Computed values

Compound, Space group, Case, Method, Remark, Result
Ge2H6O2S, "Cmcm, orthorhombic", -1.5% uniaxial strain along [010], rVV10, -, electron effective mass 0.77 m_e
Y2Ag, P-62m, at 4 GPa, HSE06, -, density of states within about 0.2 eV of the Fermi level 0.416 states/eV per atom
Co3Si, "Cmcm, orthorhombic", -, PET-OMat-S (machine-learned potential), -, volume 11 Å³/atom
SrCuSi, P63/mmc, -, vdW-DF3-opt1, -, volume 22 Å³/atom
Mn2Fe2PdNi3, "C2/m, monoclinic", -, HSEsol, -, magnetic moment 0.0 μB/atom
Mg2CuGaSe4, I-4, -, HSE06, -, formation energy -1.0 eV/atom
TiReSe4, "P-3m1, trigonal", on the lattice of TiReS4, rev-vdW-DF2, -, mean distance to the nearest neighbour 2.508 Å; mean distance from the Se site to its 3 nearest neighbours 2.512 Å
CaPb3, "Pm-3m, cubic", -1% biaxial strain in the (001) plane, PET-OMat-S (machine-learned potential), without LO-TO splitting, highest zone-center phonon 144 cm-1
La3PbN2, I4/mmm, on the lattice of La3SnN2, PBEsol, -, calculated band gap 0.0 eV
Ir2Pt7, "P-31m, trigonal", -, PBEsol, -, density of states within about 0.2 eV of the Fermi level 1.622 states/eV per atom; shear modulus (Hill average) 99.10 GPa; Young's modulus (Hill average) 268.6 GPa; elastic constant C11 442.6 GPa; elastic constant C12 254.5 GPa; elastic constant C13 229.7 GPa
CeRuBiO, "P4/nmm, tetragonal", -, r2SCAN, doubtful: the cell isn't fully relaxed, magnetic moment 0.3 μB/atom
SrRh2Se6, P-31m, -, PBEsol, -, volume 23 Å³/atom
C34H16, "P21/c, monoclinic", -, r2SCAN+rVV10, -, hole mass (harmonic mean over directions) 2.478 m_e
AlB2-type chromium diboride, -, "+3% biaxial strain in the (0001) plane, other dimensions held", BEEF-vdW, doubtful, "magnetocrystalline anisotropy (positive for an easy axis) 0.041 meV/atom; magnetocrystalline anisotropy per volume (positive for an easy axis) 0.814 MJ/m³; orbital moment of the most magnetic element -0.027 μB; energy relative to the unstrained cell 26.38 meV/atom; mean in-plane stress, positive in tension 17.53 GPa"
Sc2IrZn, "Fm-3m, cubic", -, WC, -, calculated band gap 0.0 eV
MgCdSe2, R3m, -, PET-OMat-S+D3(BJ) (machine-learned potential), -, shear modulus (Hill average) 14.62 GPa; Young's modulus (Hill average) 39.94 GPa; elastic constant C11 73.74 GPa; elastic constant C12 40.20 GPa; elastic constant C13 35.33 GPa; elastic constant C33 77.47 GPa
V2MoGe2Si4, C2, at 6 GPa, r2SCAN, -, volume 13 Å³/atom
InTaO4 (indium orthotantalate), "Cmcm, orthorhombic", -0.8% biaxial strain in the (001) plane, HSE06, -, calculated band gap 4.7 eV
CdPd2Ag, "Fm-3m, cubic", -, r2SCAN, -, volume 16 Å³/atom
SnTe2 (tin ditelluride), "R-3m, rhombohedral", -, rev-vdW-DF2, doubtful: it relaxed to a cell whose proportions differ from the given one's by over 8%, density of states within about 0.2 eV of the Fermi level 0.610 states/eV per atom
SiGeS4, "P-3m1, trigonal", -, r2SCAN+rVV10, -, formation energy -0.5 eV/atom
Ca4MgCdP2As2, "Cm, monoclinic", -, PBEsol, -, volume 24 Å³/atom
Pb2Cd4Se3Te3, "Cm, monoclinic", at 1.5 GPa, PBEsol, -, calculated smallest direct gap 0.937 eV
RuGe2, "P4/mmm, tetragonal", -, PBEsol, -, density of states within about 0.2 eV of the Fermi level 0.249 states/eV per atom; mean Fermi velocity 3.283 10⁵ m/s; shear modulus (Hill average) 72.28 GPa; Young's modulus (Hill average) 186.4 GPa; elastic constant C11 277.9 GPa; elastic constant C12 71.30 GPa